AgAuInAlS2Se2 (space group No. 5) by PBEsol (remark: doubtful: the cell and its end members may not have kept one structure) -> alloy formation enthalpy from the C2 parent compounds Au2InAlS2Se2 and Ag2InAlS2Se2 4.103 meV per atom